Q: What does PBEsol+D3(BJ) give for Ga4TeSeS2 (#156)?
A: The bulk modulus B is 40 GPa.

Q: What does MS2 give for theta-Al$_2$Cu?
A: The density of states N(E) averaged over approximately E$_F$ ± 0.4 eV is 0.345 states/eV per atom.

Q: What does LAK give for a neutral vacancy on the Sc sublattice (6-fold site) in Y$_2$Sc$_2$AlPN$_4$ (Imm2) (supercell of 30 atoms) (remark: doubtful)?
A: The total spin moment m$_s$ of the cell is 1 Bohr magnetons and the highest spin magnetic moment among all atomic sites is 0.262 Bohr magnetons.

Task: estimate the PET-OMAD-S (machine-learned potential) result for GaSc$_2$N$_3$ (P$\bar{3}$m1).
Answer: enthalpy of formation -1.4 eV/atom

Task: estimate the DFT (PBEsol) result for Ge$_5$SiC$_2$ (P3m1).
Answer: V/N 17 Å³/atom

Task: estimate the r2SCAN meta-GGA result for a (0001) slab of NbSi$_2$ (~9 Å thick, outermost Nb replaced by Ti).
Answer: workfunction 3.9 eV

Task: estimate the PBE+D4 result for a neutral interstitial H atom in Se (P3$_1$21) (27-atom cell, chemical potentials of the pure elements) (remark: doubtful: it includes the strain energy of another functional's geometry).
Answer: defect formation enthalpy ΔH$_f$ 0.8 eV

Q: What does DFT (PBEsol) give for As substituting for Ge (site 4 of 5) in Ge5Sn7 (Pmm2) (10% As)?
A: The lattice constant a is 4.365 Å, the unit-cell edge length b is 4.435 Å, the c is 18.47 Å, the average distance from the dopant site to its 4 nearest neighbors is 2.639 Å and the relative change in volume per atom is 0.614 %.